Simulation summary

## In2TeSe4 [I4/m, tetragonal]
r2SCAN+rVV10 results
Δa/a (%) per 1% ΔV/V: 0.40
percentage lattice strain Δc/c at 1% volume dilatation: 0.19

## Zn2InSbO6 [R3, rhombohedral]
DFT (r2SCAN) results
rms vibrational amplitude of oxygen in the c direction at 298 K: 0.086 Å
r.m.s. amplitude of thermal vibration of O transverse to the c-axis at T = 298 K: 0.075 Å